Calculated properties

r2SCAN+U gives K2NiF5 in P4/mmm an enthalpy of formation of -2.57 eV/atom.

HSE06 gives AlMo(BO3)2 in R-3 an enthalpy of formation of -2.46 eV/atom.